| compound | symmetry | case | method | remark | result |
|---|---|---|---|---|---|
| 180° wall with an (010) wall plane in the polar o-phase (Pca2_1) of Zr<sub>0.875</sub>Ce<sub>0.125</sub>O<sub>2</sub> | - | tetragonal distortion of equal sign in both domains, polar layers at the same height, 1 random configuration, cell size 216 sites | r2SCAN+rVV10 | - | lattice parameter a of a single domain 5.305 Å; lattice constant b (of a single domain) 5.115 Å; c-axis lattice constant of the single-domain state 5.139 Å |
| wurtzite aluminium nitride | - | iridium on the aluminum site, spin magnetic moments of 1 and 2 μB in charge states +1 and 0, respectively | HISS | from an extrapolated curve; such barriers missed their lab check, and real ones can be far lower | classical hole-capture energy barrier from the crossing of the configuration-coordinate curves, initial charge 0 1.16 eV |
| monoclinic zirconium oxide | - | lanthanum on the zirconium site paired with tantalum on the zirconium site, charge -1, spin 1/2, about C1 symmetry, nucleus: Zr with 7 O at 2.05 to 2.27 Å, 3.41 Å from the atom with the most spin | hybrid DFT (HSE06) | hardly checked against measurements for such a metal; the isotropic part is numerically unsure by about 3 MHz; the isotropic part lacks core polarization | isotropic hyperfine parameter a for zirconium-91 -12.7 MHz |
| gas-phase abstraction Pt(MeCp)(CH3)3 + CF3 → Pt(MeCp)(CH2)(CH3)2 + CHF3 | - | - | transition-state theory with Eckart tunneling on r2SCAN-D4//ωB97X-D3(BJ) | not checked against measurements | log10 of the high-pressure-limit rate constant (cm³ molecule⁻¹ s⁻¹) at 100 °C -15.5; log10 of the high-pressure-limit rate constant (cm³ molecule⁻¹ s⁻¹) at 200 °C -15.3; log10 of the high-pressure-limit rate constant (cm³ molecule⁻¹ s⁻¹) at 300 °C -15.2; log10 of the high-pressure-limit rate constant (cm³ molecule⁻¹ s⁻¹) at 400 °C -15.1 |
| amorphous hydrogenated silicon-rich nitride (SiN:H) with 13 atomic percent hydrogen (simulation cell Si<sub>52</sub>N<sub>56</sub>H<sub>16</sub>) | - | reaction Si-N + HCl → Si-Cl + H-N of one molecule with one Si-N bond, with the molecule sitting by a typical 1.75 Å bond, before it reacts, whose attacked Si has 1 H and 3 N neighbours and whose leaving N has 3 Si neighbours at 108° and 133° to the bond | r2SCAN+rVV10 | the glass is a bond-switching model | attacked-Si Bader charge 3.00 e; partial charge (Bader) on the leaving N -2.30 e; q<sub>Bader</sub>(Cl of the molecule) -0.32 e; q<sub>Bader</sub>(transferred H) 0.30 e |
| zincite (zinc(II) oxide) | - | silver on the zinc site paired with aluminum on the zinc site, charge +1, spin 1/2, about C1 symmetry, nucleus: Ag with 4 O at 2.10 to 2.40 Å, part of the defect and with the most spin | r2SCAN on HSE06 geometries | transition-metal guests' couplings missed their lab check; the orbital term is left out, and may be large | ¹⁰⁷Ag isotropic hyperfine parameter A<sub>iso</sub> 75.5 MHz; silver-107 anisotropic hyperfine interaction parameter b (with A∥ = a + 2b) 21.7 MHz |
| Hf<sub>0.5</sub>Zr<sub>0.5</sub>O<sub>2</sub> in the tetragonal P42/nmc structure with Ba replacing 3.12% of the cations, charge-balanced by vacancies on 1.56% of the O sites | - | Zr<sub>16</sub>Hf<sub>15</sub>BaO<sub>63</sub> SQS supercell, one configuration, matched to the polar phase's (001) plane at -1% biaxial strain, own lowest-energy orientation | DFT (LDA) | not checked against measurements; the tetragonal cell is distorted, and is tetragonal only on average | calculated band gap E<sub>g</sub> (counting any defect levels) 3.88 eV |
| an O vacancy near the interface of GeO2 on Ge(001) | - | 1.9 Å into the amorphous GeO2 from interface 1, total charge 0, reaction: Ge-Ge + H2O → Ge-OH + H-Ge | HISS + transition-state theory with a kT/h prefactor | one path at one site in one model; may include a change elsewhere in the stack; more than one step, with one saddle converged; the products have a lower arrangement; not checked against measurements | base-10 logarithm of the reverse rate constant (s⁻¹) including zero-point energy at 125 °C -2.3; base-10 logarithm of the reverse rate constant (s⁻¹) including zero-point energy at 400 °C 4.1 |
| solid Tb(C5Me5)2(allyl) | - | I-4 molecular crystal with 4 formula units in the primitive unit cell | rev-vdW-DF2 | - | mean Tb–C bond distance 2.653 Å; smallest intermolecular C–H separation 2.59 Å; smallest intermolecular C–C separation 3.31 Å; smallest intermolecular H–H separation 2.34 Å |
| pristine monoclinic HfO<sub>2</sub>(-111) | - | surface Hf atom (bonded to 6 O, and to Br of the adsorbate; 1.3 Å below the adsorbate-free surface's top heavy atom; one of 4 alike) beside reacted SiBr4 (split into Br3Si (on Hf and O) and Br (on Hf)), surface coverage 0.76 nm⁻² | r2SCAN on r2SCAN+rVV10 geometries | other products may be lower | net Bader charge of the hafnium atom in the ground state 2.60 e; Q<sub>Bader</sub> of Hf (final state, incl. core-hole charge) 2.70 e; full span of initial-state Hf 4f7/2 XPS shifts within the set of like atoms (highest − lowest) 0.54 eV |
| clean θ-TaN(0001) slab terminated in Ta | - | ordered monolayer of the thiol C6H6S (R-SH → RS* + ½ H2, R = phenyl), 2-molecule cell, 3.84 molecules/nm² | rev-vdW-DF2 | a ring has leant over, and binds through its carbons | average number of molecule–surface bonds 8.5 per molecule; mean molecule–substrate carbon–tantalum bond distance 2.47 Å; mean molecule–substrate sulfur–tantalum bond distance 2.50 Å |
| thermal Rh ALD on a Rh(100) surface with MeCpRh(CHD) as precursor and HCOOH as co-reactant | - | doses: 10 Pa for 2 s then 100 Pa for 10 s, with 5 s purges, chd: 1,3-cyclohexadiene | a mean-field microkinetic model on rev-vdW-DF2 (worse than guessing on published processes) | this model missed its lab check; the model has no sink for the precursor's carbon, so any that stays limits growth; no growth of Rh, with solid C favoured; that may be false, as this functional puts deposition too far uphill | net GPC (Rh, 100 °C) 0.00 atoms/nm²; net GPC (Rh, 200 °C) 0.00 atoms/nm²; net GPC (Rh, 300 °C) 0.044 atoms/nm² |
| 4H-carborundum | - | beryllium on the silicon site paired with magnesium on the silicon site, ground-state configuration in each charge state | hybrid DFT (HSE06) | it may have changed its form; not checked against measurements | E<sub>form</sub>(ε<sub>biax</sub> = -2%) − E<sub>form</sub>(ε<sub>biax</sub> = 0), (001) plane, q = 0 49 meV |
| amorphous SiO2 between W(110) electrodes with 1.8 more O per nm² | - | O atom (bonded to 2 Si at 1.63 Å and 1 La at 2.71 Å; bonded to the added La; 4.5 Å into the amorphous SiO2 from the electrode's outer plane) at La on Si's site (3.0 Å into the amorphous SiO2 from the electrode's outer plane) in a stack | DFT (r2SCAN) | one small model of the interface; the stack has a lower, rebuilt form; includes a wider rearrangement of the stack; atoms move off their sites | ground-state net Bader charge on the oxygen atom -1.69 e; number of screening electrons drawn onto the core-hole atom in states within roughly 1 eV of the Fermi energy 0.00 |
| amorphous SiO<sub>2</sub> slab bearing 4.1 OH per square nanometer of surface | - | band of the O-H stretch of hydrogen-bonded OH bonded to Si (the 3rd highest in wavenumber of 3 such; one mode per cell) at the reacting site after the step O-H* + SiMe3(NEt2) → O-SiMe2(NEt2)* + CH4, slab model with a cell area of 1.5 nm² | DFT (PBEsol) | not checked against measurements; one small patch, and a learned potential made the glass; the product may have lower forms; rough, from few k-points | absolute IR intensity A per cell (E ∥ surface, both directions summed) 3900 km/mol |
| a 4-atom Re cluster on hydroxylated α-Al2O3(0001), with 15.3 bridging OH per nm² | - | unreacted with the surface | DFT (PBEsol) | the same calculation in r2SCAN+rVV10 missed its lab check; the flat form isn't level | energy difference between heaped or upright and flat-lying structures (former minus latter) -0.18 eV |
| HCl* on RuAl(100) (Al-terminated) with 5.6 Cl per nm² pre-adsorbed | - | periodic surface cell of 1.07 square nanometres | r2SCAN+rVV10//rev-vdW-DF2 | the same calculation in rev-vdW-DF2 missed its lab check on clean surfaces; an adsorbed state may be short-lived; the search may have missed a lower arrangement of the layer | adsorption energy, with more negative values meaning stronger binding -0.84 eV |
| Si0.5Ge0.5(100)-(2×1), with one Cl on each dimer atom | - | etch step (*Ge)SiCl3 + Cl(g) → *Ge• + SiCl4(g) (Cl• breaking the last Si-Ge back bond, from the Si side; once the site has reacted with 2 Cl2), at a site where one Si atom starts bonded to Cl at 2.07, Cl at 2.07, Cl at 2.09, Cl at 2.68, Ge at 2.55 Å, 1.22 nm² cell | rev-vdW-DF2//r2SCAN+rVV10 | r2SCAN+rVV10 missed its lab check on barriers; includes the strain of a crowded layer; one random arrangement of the alloy; semilocal DFT tends to lower or remove radicals' barriers | forward activation barrier starting from the adsorbed reactant 0.33 eV |
| adlayer of atomic Cl on Al-terminated D023-ZrAl<sub>3</sub>(110) | - | periodic surface cell of 1.47 square nanometres | r2SCAN+rVV10//rev-vdW-DF2 | not checked against measurements; the surface itself rearranges; at best metastable in rev-vdW-DF2; may be far too high, as forms that rebuild the surface were set aside | mean energy of formation per adsorbate from Cl<sub>2</sub>(g) at 11.6 per nm² -2.18 eV |
| pristine Ag(111) | - | ordered monolayer of the alkyne C6H10 (R-C≡CH → RCC* + ½ H2, R = butyl), 1-molecule cell, 4.63 molecules/nm² | rev-vdW-DF2 | this kind of calculation missed its lab check; such changes were mostly too negative | change in work function after coating (Δφ) -1.60 eV |
| the aqueous cleavage of the Ge-O bond of GeH(SiH3)2-OH (a cluster model of SiGe) by HF | - | 3 further explicit waters, etchant at 1 mol/L, associative path | r2SCAN-D4/SMD//B3LYP-D4 | this method missed its lab check; the change with temperature is unreliable | log10 of the reaction rate per bond in 1/s from the Eyring equation at 80 °C with 1 M etchant 3.7 |
| an O vacancy near the interface of amorphous SiO2 on β-Ga2O3(-201) | - | 0.4 Å into the amorphous SiO2 from interface 2, at a site bonded to 2 Ga + 1 Si | hybrid DFT (HSE06) | one site in one model; this method missed its lab check | a<sub>iso</sub> (69Ga, atom with the most spin, q = +1) 4927.6 MHz |
| β-Ga<sub>2</sub>O<sub>3</sub> (010) surface without adsorbates | - | surface Ga atom (bonded to 3 O, and to O of the adsorbate; 0.1 Å below the adsorbate-free surface's top heavy atom) beside intact adsorbed EtOH, surface coverage 0.73 nm⁻² | r2SCAN on r2SCAN+rVV10 geometries | the surface is metastable, as it has a lower form | net Bader charge of the gallium atom in the ground state 1.88 e; Q<sub>Bader</sub> of Ga (final state, incl. core-hole charge) 2.28 e |
| interstitial copper near the interface between amorphous Al<sub>2</sub>O<sub>3</sub> and the underlying amorphous InGaZn<sub>4</sub>O<sub>7</sub> | - | distance to interface 1 = 1.8 Å, in a-Al<sub>2</sub>O<sub>3</sub>, CN(O) = 4 at q = +3, CN(O) = 4 at q = +1 | hybrid DFT (HSE06) | one site in one model; not converged with the cell's size; this method missed its lab check; includes rebonding | energy of the vertical +1 → +2 charge transition level measured from the valence band edge of amorphous InGaZn<sub>4</sub>O<sub>7</sub> 0.00 eV; energy gained by relaxing the defect in charge state +2 from the geometry of charge state +1 2.20 eV; ΔQ = (Σ m<sub>i</sub> ΔR_i²)^½ between charge states +2 and +1 14.9 amu^½ Å |
| ZrSiO4 | I41/amd | N on O's site next to a vacancy of O, charge 0, spin 1/2, about Cs symmetry, nucleus: Zr with 6 O at 2.07 to 2.27 Å and 1 N at 2.12 Å, 3.06 Å from the atom with the most spin | PBEsol on HSE06 geometries | this charge is never the stable one; the isotropic part lacks core polarization | anisotropic component (A∥ − A<sub>iso</sub>)/2 of the ⁹¹Zr hyperfine tensor -2.38 MHz |
| CoH(PF<sub>3</sub>)<sub>3</sub>* dissociation to Co(PF<sub>3</sub>)<sub>3</sub>* + H* at the (0001) surface of cobalt | - | - | r2SCAN+rVV10//rev-vdW-DF2 | the same calculation in rev-vdW-DF2 missed its lab check | E<sub>TS</sub> − E<sub>IS</sub>, with the adsorbed reactant as initial state 0.17 eV |
| amorphous gallium-zinc oxide (1:1 Ga:Zn) | - | Ga atom (bonded to 4 O; 3.34 Å from the defect) at an O vacancy holding one H (charge -1; as H on metal; the missing O was bonded to 2 Ga and 1 Zn; nearest metals Zn at 1.7 Å, Ga at 1.7 Å, Ga at 2.1 Å, Zn at 3.4 Å and Ga at 3.5 Å) | LAK on r2SCAN geometries | such values missed their lab check; a learned potential made the glass; metals trap two of the electrons | ⁷¹Ga C_Q 11.9 MHz |
| short-circuited metal-ferroelectric-metal capacitor with (001)-oriented Pca21 Hf<sub>0.5</sub>Zr<sub>0.5</sub>O<sub>2</sub> and RuAl(110) electrodes | - | 8 cation planes thick, ordered alloy, CsCl-type RuAl strained to fit the film, abrupt single-domain model, polarization counted from cubic fluorite, with 1/2 O removed and 1/2 F added for each outermost cation at its top interface, polarized away from the top interface, at the interface that the polarization points away from | r2SCAN+rVV10 | not checked against measurements | areal density of contacts between fluorine in the film and aluminum in the electrode 3.8 per nm²; minimum F(film)–Al(electrode) interatomic distance d<sub>min</sub> 1.81 Å; mean separation of film F and electrode Al atoms in contact across the interface 1.85 Å; areal density of contacts between oxygen in the film and aluminum in the electrode 2.5 per nm²; minimum O(film)–Al(electrode) interatomic distance d<sub>min</sub> 1.83 Å; mean separation of film O and electrode Al atoms in contact across the interface 1.84 Å |
| SiH2(NHtBu)2 adsorbed on Si(100)-(2×1), with one NH2 and one H on each dimer, and every NH2 on the same side of the row | - | associative (non-dissociative) adsorption at 0.42 nm⁻² | RPBE-D3//r2SCAN+rVV10 | not checked against measurements | E<sub>ad</sub> (negative values indicate attraction to the surface) -0.67 eV |
| atomic I adsorbed on Co/Si-terminated CoSi(100) precovered with 0.6 iPr-dad per nm² | - | 1.56 nm² cell, iPr-dad: 1,4-diisopropyl-1,4-diazabutadiene | rev-vdW-DF2 | - | net adsorbate charge (Bader partitioning of the electron density) -0.39 e; change in work function due to adsorption 0.34 eV; highest harmonic wavenumber of the adsorbate 112 cm-1 |
| La on Ta's site in amorphous Ta50C25N25 | - | mean over sites | PBEsol on r2SCAN geometries | not checked against measurements; a learned potential made the glass; only 1 site gave a value; sites were chosen for an easy hop of the host's atom | activation barrier for a jump into an adjacent vacant Ta site 1.35 eV |
| Ir(111) surface with a 1/4 ML (2×2) oxygen overlayer in fcc hollow sites | - | C atom (bonded to 3 H and Al) of intact adsorbed AlMeCl2, surface coverage 0.98 nm⁻² | RPBE ΔSCF on r2SCAN+rVV10 geometries | not checked against measurements; at best metastable, as a reacted form is lower | core-level C 1s binding-energy shift (relative to C bonded to 3 H and Al in gaseous AlMeCl2, after adding the adsorbate-free surface's work function) -1.94 eV |